Task: estimate the DFT-PBEsol result for rhombohedral TaW in R3̄m, No. 166.
Answer: density of states N(E) averaged over approximately E_F ± 0.2 eV 1.128 states/eV per atom and mean Fermi velocity ⟨v_F⟩ 4.813 10⁵ m/s